hydroxylated m-HfO2(-111) slab with 2.3 singly coordinated and 2.3 bridge-bonded OH groups per nm² of surface, O atom (in C6H14O2Ti; bonded to C and Ti, and to Hf of the surface) of the adsorbed product of the step O-H* + O-Ti(OiPr)3* → (O)2Ti(OiPr)2* + iPrOH (earlier: Ti(OiPr)4 binds at O-H and loses OiPr as iPrOH), coverage 0.76 per nm²; r2SCAN ΔSCF on r2SCAN+rVV10 geometries (remark: not checked against measurements; the product may have lower forms); O 1s core-level shift (CLS) vs. O bonded to C and Ti in gas-phase Ti(OiPr)4: -0.41 eV; initial-state part of the O 1s shift (relative to O bonded to C and Ti in gaseous Ti(OiPr)4): 0.59 eV; final-state (screening) part of the O 1s shift (relative to O bonded to C and Ti in gaseous Ti(OiPr)4): -1.00 eV